DFT results

r²SCAN run on ordered Sn0.25Ge0.625Si0.125 (space group P3m1, #156), +1.5% axial strain in the [0001] direction (remark: without LO-TO splitting) finished: highest Γ-point phonon frequency = 369 1/cm